DFT results

When the reaction O-SiH2(SiH3)* + H2O → O-SiH2(OH)* + SiH4 (co-reactant's ligand exchange; following O-H* + Si3H8 → O-SiH2(SiH3)* + SiH4; the grafted Si is bonded to one O of the surface) on α-cristobalite SiO2(101) with 4.9 single silanols per nm² (1.63 nm² cell) is calculated with transition-state theory on r2SCAN+rVV10 (remark: this method missed its lab check on barriers), the log10 of the rate constant (s⁻¹) for reaction from the adsorbed state at 300 °C is -1.1 and the log10 of the rate constant (s⁻¹) for reaction from the adsorbed state at 400 °C is 0.7.
We ran transition-state theory on HSE06-D3(BJ)//r2SCAN+rVV10 on the etch step (*N)Si(OH)3 + H2O(g) + H2O(g) → *NH + H2O(g) + Si(OH)4(g) (H2O breaking the last Si-N back bond, with a second H2O as the proton's relay; once the site has reacted with 2 H2O; the site also has a dative bond to *NH2) on (10-10) face of beta-Si3N4 carrying 4.5 NH2 and 4.5 NH groups per square nanometer (1.32 nm² cell) (remark: r2SCAN+rVV10 missed its lab check on barriers; a barrierless path may exist; a higher saddle may lie on the way; a lower path may exist) and found that its log10 of the rate constant in s⁻¹ for reaction from the adsorbed state at 25 °C is -7.8, its log10 of the rate constant in s⁻¹ for reaction from the adsorbed state at 250 °C is 0.9 and its log10 of the rate constant in s⁻¹ for reaction from the adsorbed state at 600 °C is 5.4.